Calculated properties

According to DFT (PBE), a sheet of SnSb2Te4 (+1.6% biaxial strain in its plane) has an E_vac − E_CBM of 4.54 eV.
According to DFT (PBEsol), a freestanding sheet of SnPtTe4 (in-plane strain: +2.4%, biaxial) has an E_vac − E_CBM of 4.86 eV.
According to HSE06@PBE, a freestanding sheet of CdS has an E_vac − E_CBM of 4.12 eV.
According to HSE06@PBE, a freestanding sheet of MoTe2 (ΔL/L_0 = +4.5% along the in-plane direction orthogonal to a shortest lattice vector, other dimensions clamped) has an E_vac − E_CBM of 3.55 eV.
According to HSE03, a freestanding sheet of MnSb2F12 has an E_vac − E_CBM of 5.47 eV.
According to HSEsol, a freestanding sheet of P2Se3 (uniaxially strained in-plane by -1%, normal to a shortest lattice vector) has an E_vac − E_CBM of 3.35 eV.
According to RPBE, a freestanding sheet of WMoS4 has an E_vac − E_CBM of 3.93 eV.
At the DFT (PBEsol) level, a freestanding sheet of MoSSe (in-plane strain: +2%, biaxial) (remark: doubtful) shows an E_vac − E_CBM of 4.62 eV.
At the TPSS level, a freestanding sheet of ScSbSe2Te (in-plane strain: +0.5%, biaxial) (remark: doubtful) shows an E_vac − E_CBM of 4.16 eV.
According to DFT (PBE), a freestanding sheet of Bi6SSe2Te6 (remark: doubtful) has an E_vac − E_CBM of 4.36 eV.
According to DFT (PBE), a freestanding sheet of PbO (at the lattice parameters of SnO) has an E_vac − E_CBM of 1.27 eV.